Simulation summary

MgZrTeO6 in P-31c, #163, at a temperature of 300 K
functional: r2SCAN
median phonon mean free path for heat conduction: 25 nm
median v_g (heat carriers): 3.2 km s⁻¹
thermal-conductivity-weighted median phonon lifetime: 5.8 ps

CrVS4 in P-6m2, #187, at a temperature of 300 K
functional: r2SCAN+rVV10
median phonon mean free path for heat conduction: 100 nm
median v_g (heat carriers): 3.7 km s⁻¹
thermal-conductivity-weighted median phonon lifetime: 19 ps